r2SCAN+rVV10 run on Bi2CaO5(001) slab (space group Pbca, #61) finished: ionization potential = 4.7 eV
r2SCAN+rVV10 run on SnTiO4(010) slab (space group Cmmm, #65) finished: ionization potential = 7.5 eV
DFT-r2SCAN run on Sr2SiS4(10-1) slab (space group P2_1, #4) finished: ionization potential = 4.8 eV
r2SCAN+rVV10 run on TiMgLi2O4(100) slab (space group I-4m2, #119) finished: ionization potential = 6.0 eV
r2SCAN+rVV10 run on Bi2OTe2(001) slab (space group P4/nmm, #129) finished: ionization potential = 5.2 eV
DFT-r2SCAN run on NbBiBa2O6(11-20) slab (space group R-3, #148) finished: ionization potential = 5.6 eV
r2SCAN+rVV10 run on SnO(010) slab (space group Pca2_1, #29) finished: ionization potential = 5.2 eV [experiment: SnO (P4/nmm): ionisation energy = 4.65 eV (film, p-type, measured in air, photoelectron spectroscopy in air)]
r2SCAN+U run on Zn2Ni3O8 (space group C2/m), (100) surface, no spin finished: ionization potential = 6.9 eV